Relaxed structures from a DFT study of interstitial Mg at the threading mixed (a+c) dislocation in AlN (P63mc)

They can include metastable forms and reference structures, such as a clean host or a free molecule. Learned potentials proposed many of the starting structures, and made any amorphous part.

The host after the guest has left (336 Al and 336 N atoms), relaxed in r2SCAN:
672
Lattice="18.421 -18.8895 1.8583 18.7425 18.8895 -2.6399 0 0 9.9566" pbc="T T T"
N 13.657 11.683 -1.585
N 21.33 8.984 -1.516
N 22.918 11.658 -1.532
Al 27.482 7.245 -1.429
N 16.771 11.71 -1.395
N 19.87 11.69 -1.389
Al 25.944 9.863 -1.274
N 15.524 14.446 -1.215
N 18.565 14.408 -1.183
N 21.607 14.376 -1.248
Al 26.062 4.58 -1.082
Al 24.436 7.213 -1.095
Al 13.542 9.872 -1.05
Al 15.124 7.178 -0.956
Al 22.888 9.875 -0.992
Al 24.48 12.528 -1.008
Al 23.018 4.535 -0.867
Al 18.268 7.204 -0.862
Al 21.369 7.205 -0.909
Al 16.688 9.893 -0.881
Al 19.808 9.89 -0.862
N 17.349 17.15 -0.902
N 20.422 17.102 -0.936
Al 27.874 2.002 -0.809
Al 16.827 4.51 -0.786
Al 19.946 4.521 -0.776
Al 15.218 12.611 -0.808
Al 21.437 12.571 -0.793
Al 24.795 1.881 -0.729
Al 18.35 12.591 -0.733
Al 34.507 0.972 -0.611
Al 31.43 1.168 -0.615
Al 18.654 1.824 -0.59
Al 21.733 1.831 -0.637
Al 17.077 15.322 -0.5
Al 20.134 15.287 -0.527
N 31.826 4.629 -0.34
Al 18.936 18.01 -0.229
Al 9.439 0.461 -0.061
Al 33.392 3.677 -0.1
N 7.096 4.422 0.004
Al 6.558 0.788 0.072
Al 3.506 0.875 0.086
Al 13.173 -3.679 0.231
N 28.971 4.632 0.309
N 8.835 7.105 0.332
Al 5.431 3.546 0.406
N 27.435 7.254 0.447
N 30.887 -4.44 0.531
N 10.379 4.277 0.508
N 10.407 9.913 0.524
N 8.732 -4.662 0.639
Al 8.62 3.444 0.623
N 25.903 9.888 0.609
Al 11.77 -6.37 0.704
Al 30.453 -6.34 0.684
Al 30.521 3.827 0.739
Al 7.192 6.217 0.721
N 11.967 7.12 0.699
N 7.186 -7.27 0.793
N 26.047 4.557 0.8
N 24.415 7.215 0.792
Al 29.01 6.402 0.861
N 13.541 9.923 0.862
N 22.861 9.892 0.899
N 24.426 12.567 0.878
Al 10.261 -9.017 0.967
Al 10.283 -3.863 1.004
N 32.703 -1.616 0.962
N 13.668 4.417 0.985
N 23.026 4.52 1.023
N 15.133 7.182 0.954
N 18.272 7.204 1.04
N 21.364 7.206 0.985
Al 27.474 9.011 1.027
N 16.684 9.911 1.023
N 19.793 9.903 1.036
N 27.926 1.924 1.069
N 16.843 4.495 1.12
N 19.958 4.511 1.123
Al 10.359 6.133 1.077
N 15.18 12.642 1.095
N 21.395 12.6 1.103
Al 8.756 -6.409 1.205
N 5.847 -4.572 1.181
Al 32.46 -3.467 1.22
N 29.563 -0.641 1.227
N 24.829 1.84 1.168
N 18.315 12.616 1.168
N 34.498 1.025 1.297
N 31.415 1.321 1.26
N 12.487 1.622 1.336
N 15.585 1.77 1.315
N 18.672 1.809 1.31
N 21.753 1.816 1.262
Al 25.98 6.345 1.283
Al 11.936 8.974 1.264
N 23.544 -0.88 1.447
N 26.614 -0.842 1.356
Al 27.6 3.717 1.354
Al 24.417 8.987 1.368
N 20.06 15.325 1.368
N 16.967 15.352 1.389
N 7.802 -1.963 1.509
N 20.474 -0.894 1.498
Al 13.553 6.26 1.454
Al 22.925 6.313 1.531
Al 15.096 9.007 1.522
Al 13.528 11.769 1.491
N 4.746 -1.83 1.627
N 11.309 -1.327 1.634
N 14.331 -0.988 1.632
N 17.404 -0.91 1.554
Al 12.144 3.45 1.554
Al 24.591 3.643 1.6
Al 16.718 6.309 1.622
Al 19.84 6.311 1.64
Al 18.241 9.004 1.62
Al 21.345 8.99 1.568
Al 22.931 11.653 1.558
N 22.318 -14.387 1.725
N 19.196 -14.345 1.735
Al 7.404 -3.744 1.741
N 19.204 -3.607 1.729
N 22.283 -3.603 1.687
N 25.405 -3.584 1.691
Al 34.296 -0.813 1.672
Al 31.322 -0.604 1.735
Al 15.307 3.587 1.728
Al 21.531 3.619 1.729
Al 16.729 11.709 1.676
Al 19.858 11.682 1.692
N 18.876 18.05 1.665
N 9.409 0.494 1.801
Al 26.426 0.988 1.789
Al 29.532 1.24 1.834
Al 18.436 3.617 1.773
N 33.372 3.766 1.771
Al 15.305 14.438 1.815
Al 21.58 14.358 1.836
N 16.129 -14.29 1.881
N 20.921 -11.69 1.874
N 24.071 -11.739 1.941
N 19.417 -8.997 1.948
N 22.537 -9.023 1.927
N 17.828 -6.31 1.945
N 20.919 -6.316 1.854
N 24.046 -6.321 1.884
N 16.151 -3.63 1.85
Al 20.249 0.915 1.947
Al 23.332 0.93 1.883
Al 18.498 14.387 1.891
Al 18.852 -17.978 1.975
N 17.821 -11.656 1.965
N 27.203 -6.326 2.04
Al 4.429 -3.639 2.006
Al 28.226 -1.697 1.983
N 6.564 0.827 1.961
Al 14.11 0.84 2.012
N 3.52 0.902 1.984
Al 17.171 0.904 1.983
N 16.333 -8.988 2.118
N 25.683 -9.045 2.062
N 13.143 -3.755 2.096
Al 22.048 -1.79 2.132
Al 25.13 -1.764 2.072
Al 33.022 1.978 2.055
Al 20.389 17.076 2.139
Al 20.728 -15.295 2.228
N 14.754 -11.627 2.231
N 14.771 -6.343 2.173
Al 18.979 -1.797 2.185
Al 11.168 0.531 2.185
Al 17.307 17.113 2.166
Al 17.655 -15.265 2.303
Al 20.772 -4.503 2.346
Al 23.869 -4.49 2.334
Al 15.922 -1.821 2.274
Al 9.484 -1.473 2.34
Al 6.356 -1.009 2.296
N 5.453 3.58 2.313
Al 22.467 -12.615 2.433
N 13.264 -8.979 2.435
Al 17.715 -4.506 2.436
Al 26.967 -4.516 2.377
Al 30.348 -4.34 2.417
Al 12.886 -1.966 2.395
Al 3.266 -0.918 2.364
Al 19.366 -12.584 2.451
Al 20.974 -9.902 2.506
Al 19.392 -7.201 2.508
Al 22.491 -7.209 2.473
N 28.655 -3.566 2.524
N 8.634 3.449 2.512
N 30.422 3.754 2.516
Al 16.309 -12.55 2.632
N 11.72 -11.605 2.643
Al 17.893 -9.885 2.608
Al 24.094 -9.931 2.56
Al 25.626 -7.21 2.578
N 11.718 -6.344 2.582
N 30.413 -6.245 2.575
Al 14.707 -4.552 2.644
N 7.224 6.238 2.631
Al 16.337 -7.207 2.679
Al 8.193 1.606 2.666
Al 2.034 1.803 2.682
Al 5.116 1.752 2.676
N 28.952 6.396 2.734
Al 27.238 -9.941 2.785
N 10.209 -8.996 2.847
N 10.151 -3.658 2.775
Al 31.973 4.635 2.779
Al 14.835 -9.865 2.864
Al 28.786 -7.123 2.934
N 27.426 8.995 2.909
Al 13.28 -12.507 3.009
Al 13.296 -7.212 3.001
N 10.416 6.139 2.999
N 8.697 -6.357 3.083
Al 11.706 -4.556 3.103
N 32.185 -3.489 3.086
Al 7.1 4.389 3.067
N 27.519 3.673 3.216
N 25.931 6.322 3.169
N 11.975 8.982 3.18
Al 11.79 -9.858 3.251
N 24.382 8.974 3.255
Al 10.269 -7.247 3.446
N 12.132 3.458 3.448
Al 29.053 4.655 3.379
N 13.579 6.253 3.364
N 22.886 6.297 3.424
Al 8.808 7.111 3.393
N 15.118 9.01 3.43
N 22.917 11.658 3.446
N 13.598 11.785 3.422
N 24.526 3.631 3.486
N 16.714 6.299 3.525
N 19.818 6.298 3.539
Al 27.477 7.255 3.546
N 18.242 9.004 3.522
N 21.328 8.985 3.462
N 7.297 -3.659 3.605
N 34.228 -0.796 3.56
N 31.307 -0.593 3.601
N 15.286 3.569 3.634
N 21.484 3.595 3.627
Al 10.416 4.311 3.59
Al 10.388 9.968 3.577
N 16.762 11.722 3.584
N 19.869 11.69 3.589
N 26.359 1.052 3.685
N 29.517 1.253 3.73
N 18.402 3.595 3.675
Al 25.942 9.867 3.703
N 21.608 14.376 3.728
N 15.505 14.482 3.738
Al 8.849 -4.621 3.758
N 20.2 0.886 3.847
N 23.278 0.91 3.784
Al 11.944 7.141 3.758
N 18.568 14.405 3.789
N 18.861 -17.948 3.876
Al 7.232 -7.254 3.892
N 4.351 -3.592 3.896
N 28.025 -1.439 3.857
N 14.081 0.806 3.907
N 17.133 0.872 3.881
N 32.997 2.025 3.939
Al 26.054 4.587 3.89
Al 24.433 7.216 3.882
Al 13.524 9.924 3.902
N 21.981 -1.82 4.031
N 25.042 -1.777 3.979
Al 32.623 -1.739 4.045
Al 13.644 4.461 4.045
Al 15.117 7.195 4.016
Al 22.887 9.876 3.985
Al 24.479 12.529 3.97
N 20.424 17.102 4.039
N 20.744 -15.27 4.13
N 18.925 -1.83 4.082
N 11.146 0.561 4.059
Al 23.012 4.539 4.109
Al 18.264 7.208 4.115
Al 21.366 7.207 4.068
Al 16.682 9.903 4.093
Al 19.806 9.89 4.115
N 17.359 17.153 4.069
N 17.66 -15.234 4.198
N 20.706 -4.534 4.243
N 23.755 -4.529 4.236
N 15.875 -1.861 4.168
N 9.428 -1.374 4.241
N 6.296 -0.955 4.197
Al 24.785 1.903 4.243
Al 27.897 2.014 4.155
Al 16.823 4.515 4.191
Al 19.942 4.523 4.202
Al 18.351 12.593 4.242
Al 21.437 12.572 4.184
Al 15.223 12.651 4.155
N 19.365 -12.567 4.348
N 22.479 -12.595 4.336
Al 5.856 -4.594 4.281
N 17.658 -4.537 4.327
N 26.715 -4.537 4.258
N 12.865 -2.021 4.272
N 3.205 -0.872 4.262
Al 29.552 -0.576 4.301
Al 31.362 1.196 4.289
Al 21.725 1.835 4.342
N 20.965 -9.9 4.406
N 19.359 -7.216 4.404
N 22.468 -7.228 4.377
Al 27.995 -3.244 4.354
Al 26.464 -0.667 4.433
Al 34.478 0.955 4.357
Al 12.489 1.689 4.407
Al 15.568 1.8 4.391
Al 18.65 1.827 4.388
Al 17.09 15.327 4.447
Al 20.138 15.287 4.446
N 16.295 -12.524 4.518
N 17.87 -9.88 4.5
N 24.104 -9.929 4.468
N 25.628 -7.229 4.495
N 14.639 -4.589 4.526
Al 23.491 -0.855 4.524
Al 17.371 -17.046 4.597
N 16.291 -7.219 4.567
Al 7.748 -2.039 4.609
Al 17.386 -0.886 4.633
Al 20.444 -0.876 4.578
N 8.141 1.669 4.556
N 1.984 1.843 4.581
N 5.072 1.797 4.574
N 31.935 4.739 4.638
N 14.8 -9.859 4.748
N 27.282 -9.932 4.703
Al 4.713 -1.861 4.705
Al 11.283 -1.204 4.73
Al 14.318 -0.944 4.709
Al 18.942 18.01 4.747
Al 19.24 -14.375 4.817
Al 22.342 -14.413 4.799
Al 19.18 -3.59 4.811
Al 22.221 -3.588 4.766
Al 25.229 -3.555 4.796
N 13.254 -12.485 4.883
N 13.237 -7.236 4.884
N 28.867 -7.045 4.869
Al 20.909 -6.303 4.93
Al 16.149 -3.603 4.937
Al 9.437 0.461 4.918
Al 33.415 3.685 4.876
Al 16.205 -14.321 4.973
Al 20.94 -11.7 4.952
Al 24.069 -11.743 5.012
Al 19.433 -8.992 5.029
Al 22.533 -9.017 5.002
Al 17.836 -6.294 5.028
Al 24.016 -6.3 4.952
N 11.618 -4.633 4.969
N 7.096 4.425 4.983
Al 17.866 -11.665 5.052
N 11.744 -9.871 5.131
Al 25.662 -9.022 5.135
Al 27.138 -6.217 5.146
Al 6.555 0.787 5.05
Al 3.501 0.873 5.063
Al 16.369 -8.976 5.205
Al 13.172 -3.677 5.208
N 28.939 4.721 5.241
Al 14.828 -11.623 5.317
N 10.21 -7.275 5.324
Al 14.796 -6.319 5.267
N 8.838 7.115 5.31
Al 5.431 3.546 5.383
N 27.423 7.283 5.427
Al 13.315 -8.981 5.528
N 10.377 4.28 5.485
N 10.424 9.944 5.492
N 8.732 -4.66 5.617
Al 8.62 3.445 5.6
Al 30.547 4.076 5.572
N 25.898 9.898 5.588
Al 11.788 -11.615 5.739
Al 11.77 -6.369 5.681
Al 7.195 6.221 5.698
N 11.966 7.125 5.676
N 7.185 -7.268 5.771
Al 30.513 -6.078 5.804
N 30.973 -4.261 5.793
N 26.038 4.579 5.772
Al 29 6.46 5.838
N 24.409 7.223 5.769
N 13.559 9.9 5.816
Al 10.259 -9.013 5.942
N 15.135 7.175 5.927
N 22.859 9.895 5.877
N 24.426 12.571 5.857
Al 10.282 -3.861 5.981
N 32.711 -1.619 5.979
N 13.667 4.416 5.962
N 23.02 4.53 6
N 18.271 7.203 6.017
N 21.361 7.208 5.963
Al 27.47 9.032 6.009
N 16.687 9.908 6.002
N 19.794 9.903 6.014
N 29.741 -1.17 6.08
N 24.831 1.88 6.14
N 28.024 1.977 6.065
N 16.843 4.493 6.097
N 19.956 4.512 6.101
Al 10.36 6.136 6.054
N 18.33 12.619 6.147
N 21.4 12.601 6.081
N 15.221 12.665 6.075
Al 8.755 -6.407 6.182
N 5.847 -4.571 6.159
Al 29.853 -2.997 6.177
N 31.372 1.297 6.213
N 21.751 1.822 6.24
Al 11.943 8.976 6.238
N 28.126 -3.319 6.32
N 26.485 -0.687 6.294
N 34.502 1.018 6.262
N 12.487 1.622 6.314
N 15.584 1.77 6.293
N 18.671 1.809 6.288
Al 27.606 3.774 6.305
Al 25.975 6.363 6.261
Al 24.415 8.993 6.347
N 20.089 15.329 6.343
Al 32.533 -3.452 6.355
N 23.51 -0.862 6.418
Al 13.553 6.258 6.431
N 17.051 15.369 6.352
N 17.317 -17.009 6.494
N 7.802 -1.962 6.486
N 17.401 -0.909 6.532
N 20.464 -0.891 6.476
Al 12.144 3.449 6.533
Al 22.922 6.319 6.511
Al 15.108 8.987 6.5
Al 21.346 8.991 6.547
Al 13.627 11.681 6.475
Al 22.933 11.654 6.537
N 4.747 -1.829 6.604
N 11.309 -1.326 6.612
N 14.329 -0.987 6.61
Al 34.312 -0.812 6.638
Al 24.586 3.668 6.582
Al 16.719 6.304 6.6
Al 19.84 6.311 6.619
Al 18.245 8.999 6.599
N 18.898 18.056 6.645
N 22.319 -14.386 6.703
N 19.2 -14.345 6.714
Al 7.404 -3.744 6.719
N 19.197 -3.605 6.708
N 22.259 -3.599 6.667
N 25.317 -3.542 6.685
Al 31.322 -0.535 6.72
Al 15.306 3.587 6.706
Al 21.529 3.624 6.709
N 33.366 3.739 6.749
Al 16.757 11.697 6.657
Al 19.868 11.679 6.671
N 20.918 -6.314 6.832
N 16.15 -3.628 6.829
N 9.409 0.493 6.78
Al 26.445 1.091 6.794
Al 18.436 3.617 6.751
Al 21.596 14.357 6.816
N 16.149 -14.284 6.86
N 17.831 -11.651 6.944
N 20.925 -11.689 6.853
N 24.075 -11.733 6.921
N 19.421 -8.995 6.926
N 22.54 -9.019 6.906
N 17.83 -6.306 6.923
N 24.043 -6.308 6.862
Al 28.021 -1.494 6.903
N 6.564 0.827 6.939
Al 20.249 0.918 6.926
Al 23.336 0.947 6.859
Al 15.513 14.427 6.858
Al 18.55 14.387 6.874
Al 18.841 -17.983 6.951
N 25.69 -9.022 7.043
N 27.218 -6.254 7.042
Al 4.43 -3.638 6.983
Al 14.109 0.841 6.991
N 3.52 0.902 6.961
Al 17.171 0.904 6.961
Al 29.753 1.929 7.034
Al 33.03 1.949 7.009
N 16.343 -8.976 7.095
N 13.144 -3.753 7.074
Al 22.035 -1.784 7.116
Al 25.087 -1.717 7.073
Al 20.404 17.078 7.119
Al 20.73 -15.296 7.206
N 14.785 -11.591 7.202
N 14.774 -6.339 7.151
Al 18.974 -1.795 7.165
Al 11.168 0.531 7.163
Al 17.342 17.124 7.153
Al 17.661 -15.27 7.28
Al 20.763 -4.502 7.329
Al 23.847 -4.48 7.343
Al 15.92 -1.82 7.252
Al 9.485 -1.475 7.319
Al 6.357 -1.009 7.274
Al 3.268 -0.918 7.341
N 5.452 3.579 7.29
N 30.386 3.714 7.335
Al 19.37 -12.585 7.43
Al 22.47 -12.613 7.412
N 13.272 -8.968 7.413
Al 17.712 -4.504 7.416
Al 26.977 -4.382 7.434
Al 12.886 -1.965 7.373
Al 20.978 -9.901 7.485
Al 24.101 -9.921 7.539
Al 19.393 -7.2 7.487
Al 22.494 -7.205 7.454
N 8.634 3.447 7.49
Al 16.319 -12.544 7.607
N 11.734 -11.583 7.624
Al 17.897 -9.882 7.586
Al 25.641 -7.176 7.569
N 11.719 -6.34 7.56
Al 14.707 -4.55 7.623
Al 8.193 1.605 7.644
N 7.222 6.232 7.607
Al 16.341 -7.2 7.658
Al 2.035 1.803 7.659
Al 5.116 1.751 7.654
N 28.961 6.366 7.718
Al 27.247 -9.926 7.754
Al 14.848 -9.844 7.843
N 10.209 -8.987 7.824
N 30.511 -6.171 7.765
N 10.152 -3.655 7.752
Al 31.964 4.576 7.754
Al 28.807 -7.1 7.928
N 27.43 8.988 7.89
Al 13.324 -12.435 7.994
Al 13.299 -7.204 7.979
Al 7.098 4.385 8.045
N 10.416 6.131 7.977
N 8.698 -6.353 8.061
Al 11.706 -4.552 8.08
N 25.933 6.317 8.147
Al 11.794 -9.838 8.227
N 27.532 3.675 8.182
N 11.981 8.96 8.158
N 24.383 8.972 8.234
N 32.436 -3.42 8.256
N 13.583 6.243 8.342
Al 10.27 -7.24 8.424
N 12.133 3.454 8.428
Al 29.07 4.639 8.407
N 22.889 6.295 8.403
Al 8.804 7.098 8.369
N 15.132 8.981 8.41
N 34.28 -0.763 8.533
N 24.534 3.625 8.471
N 16.72 6.29 8.504
N 19.821 6.296 8.518
N 18.248 8.998 8.5
Al 30.982 -4.516 8.649
N 7.301 -3.657 8.583
N 31.305 -0.578 8.589
N 15.288 3.565 8.613
N 21.487 3.594 8.606
Al 10.416 4.306 8.569
Al 10.37 9.911 8.559
Al 8.852 -4.618 8.736
N 28.126 -1.393 8.678
N 26.368 1.031 8.683
N 18.406 3.592 8.654
Al 11.946 7.126 8.737
N 20.205 0.885 8.826
N 23.283 0.907 8.76
N 29.603 1.397 8.799
N 18.862 -17.948 8.852
Al 7.231 -7.247 8.871
N 4.361 -3.589 8.873
N 14.083 0.804 8.885
N 17.136 0.87 8.86
N 33.017 2.013 8.898
N 22.004 -1.816 9.015
N 25.082 -1.764 8.966
Al 32.697 -1.644 9.035
N 11.148 0.559 9.037
Al 13.646 4.455 9.025
N 20.743 -15.27 9.109
N 15.878 -1.861 9.148
N 18.934 -1.83 9.063
N 17.657 -15.237 9.176
N 20.731 -4.529 9.227
N 23.825 -4.509 9.239
N 9.43 -1.374 9.22
N 6.3 -0.953 9.176
N 3.214 -0.87 9.24
N 19.362 -12.567 9.327
N 22.478 -12.595 9.314
Al 5.861 -4.592 9.259
N 17.666 -4.538 9.308
N 26.915 -4.519 9.285
N 12.866 -2.022 9.251
Al 29.536 -0.546 9.293
N 20.966 -9.898 9.385
N 24.104 -9.931 9.445
N 19.362 -7.214 9.383
N 22.478 -7.22 9.357
Al 26.592 -0.769 9.409
Al 12.491 1.687 9.386
Al 15.57 1.798 9.369
N 16.287 -12.533 9.496
N 17.867 -9.883 9.479
N 16.29 -7.224 9.547
N 25.634 -7.238 9.473
N 14.641 -4.591 9.505
Al 23.53 -0.861 9.505
N 8.143 1.669 9.534
Al 17.373 -17.048 9.571
Al 7.75 -2.038 9.588
Al 17.391 -0.888 9.612
Al 20.458 -0.878 9.556
N 1.991 1.846 9.559
N 5.075 1.798 9.552
N 27.277 -9.954 9.671
N 14.794 -9.876 9.731
Al 22.267 -3.586 9.744
Al 25.416 -3.566 9.73
Al 4.719 -1.86 9.684
Al 11.284 -1.205 9.709
Al 14.32 -0.946 9.687
Al 19.237 -14.376 9.795
Al 22.341 -14.414 9.777
N 28.847 -7.148 9.83
Al 19.194 -3.591 9.789
N 13.24 -12.529 9.873
Al 20.939 -11.699 9.93
N 13.237 -7.24 9.862
Al 20.917 -6.301 9.908
Al 24.039 -6.293 9.927
N 11.618 -4.635 9.947
Al 16.153 -3.605 9.916
Al 16.197 -14.331 9.951
Al 17.86 -11.669 10.03
Al 24.067 -11.745 9.988
Al 19.432 -8.992 10.007
Al 22.536 -9.013 9.979
Al 17.837 -6.297 10.008
N 11.743 -9.88 10.108
Al 25.665 -9.027 10.107
Al 27.167 -6.201 10.07
Al 16.365 -8.984 10.187
Al 14.795 -6.321 10.247
Al 14.819 -11.643 10.307
N 10.211 -7.279 10.302
Al 13.312 -8.986 10.509
Al 11.788 -11.622 10.725
N 17.333 -17.002 11.471
